With PBEsol, we obtain for an isolated sheet of FeClBr an electronic density of states near the Fermi level (within about 0.2 eV) of 0.786 states/eV per atom, an electron spin polarization in an energy window around E_F of -100 %, an in-plane ⟨Y_2D⟩ of 40.23 N/m and a largest atomic spin magnetic moment of 3.470 μB.
Calculations on monoclinic TiO [C2/m] with PBE yield an electronic density of states near the Fermi level (within about 0.2 eV) of 0.359 states/eV per atom.
With LDA, we obtain for TiMoPt3Co3 [P-4m2] an electronic density of states near the Fermi level (within about 0.2 eV) of 0.855 states/eV per atom, an electron spin polarization in an energy window around E_F of -10.04 % and a largest atomic spin magnetic moment of 0.491 μB.
Calculations on orthorhombic WAl [Cmmm, #65] with AM05 yield an electronic density of states near the Fermi level (within about 0.2 eV) of 0.456 states/eV per atom and an average electron speed at the Fermi level of 6.891 10⁵ m/s.
With r2SCAN, we obtain for monoclinic ordered Sn0.5Si2.5C [Cm, #8] (biaxially strained by -3% in the (001) plane) an electronic density of states near the Fermi level (within about 0.2 eV) of 0.085 states/eV per atom and an average in-plane stress (tensile positive) of -7.850 GPa.
Calculations on rutile VO2 [P42/mnm, #136] ([001] axis strained uniaxially by +2%) with PW91 yield an electronic density of states near the Fermi level (within about 0.2 eV) of 0.520 states/eV per atom, an electron spin polarization in an energy window around E_F of 98.49 % and a largest atomic spin magnetic moment of 0.929 μB.
With PBE, we obtain for WC-type VN (remark: doubtful) an electronic density of states near the Fermi level (within about 0.2 eV) of 0.146 states/eV per atom.
With LDA (VWN), we obtain for rhombohedral VTaC2 [R-3m, #166] (biaxially strained by +1% in the (0001) plane) an electronic density of states near the Fermi level (within about 0.2 eV) of 0.443 states/eV per atom and an average electron speed at the Fermi level of 4.688 10⁵ m/s.
Calculations on purple plague (AuAl2) with PBEsol yield an electronic density of states near the Fermi level (within about 0.2 eV) of 0.300 states/eV per atom and an average electron speed at the Fermi level of 11.05 10⁵ m/s.
With LDA, we obtain for orthorhombic Cu6InBi [Pmm2, #25] (biaxially strained by -1.5% in the (001) plane) an electronic density of states near the Fermi level (within about 0.2 eV) of 0.270 states/eV per atom, a ΔE vs. the undeformed cell of 3.357 meV per atom and an average in-plane stress (tensile positive) of -2.433 GPa.
With SCAN, we obtain for rhombohedral Hf2Zr2C3N [R3m, #160] ([0001] axis strained uniaxially by +3%) an electronic density of states near the Fermi level (within about 0.2 eV) of 0.160 states/eV per atom.
Calculations on InB2AsBi2 [Cm] with PBE yield an electronic density of states near the Fermi level (within about 0.2 eV) of 0.348 states/eV per atom.
With vdW-DF-cx, we obtain for tetragonal TiAl [P4/nmm, #129] an electronic density of states near the Fermi level (within about 0.2 eV) of 0.928 states/eV per atom and an average electron speed at the Fermi level of 2.692 10⁵ m/s.
Calculations on orthorhombic Ti2MoWCN [Imm2, #44] with LDA (VWN) yield an electronic density of states near the Fermi level (within about 0.2 eV) of 0.819 states/eV per atom.
Calculations on LaAlGe [I41md] (+0.75% uniaxial strain along [110]) with RPBE+D3 yield an electronic density of states near the Fermi level (within about 0.2 eV) of 0.244 states/eV per atom.
Calculations on rhombohedral ordered In0.5Al0.5P [R-3m, #166] with PBEsol yield an electronic density of states near the Fermi level (within about 0.2 eV) of 0.471 states/eV per atom and an average electron speed at the Fermi level of 5.808 10⁵ m/s.